Crystal; Case; Functional; Remark; Result
amorphous HfSiO4; P on Si's site, mean over sites, Fermi level at the valence band's top, against black P and Si; r²SCAN; "the same calculation in HSE06 failed its lab check; a learned potential made the glass"; "formation energy (charge +1) -0.32 eV; formation energy (charge 0) 3.94 eV; formation energy (charge -1) 6.40 eV"
a-Si3N4; W_Si, site-averaged value, E_F = E_v, elemental references W (bcc, A2) and Si; r²SCAN; "the same calculation in HSE06 failed its lab check in oxides; a learned potential made the glass"; "formation energy (charge +2) 2.43 eV; formation energy (charge +1) 2.82 eV; formation energy (charge 0) 4.20 eV; formation energy (charge -1) 6.19 eV"
a-Al2HfO5; W_Hf, site average, Fermi energy at the valence-band edge, relative to body-centred cubic tungsten and hexagonal close-packed hafnium; r²SCAN; "the same calculation in HSE06 failed its lab check; a learned potential made the glass"; "formation energy (charge +2) 1.70 eV; formation energy (charge +1) 3.62 eV; formation energy (charge 0) 6.40 eV; formation energy (charge -1) 10.23 eV"
a-Y2O3; Sc_Y, site-averaged, E_F at VBM, referenced to hcp Sc and hcp Y; r²SCAN; "the same calculation in HSE06 failed its lab check; a learned potential made the glass"; "formation energy (charge +1) 0.03 eV; formation energy (charge 0) 0.15 eV; formation energy (charge -1) 4.09 eV"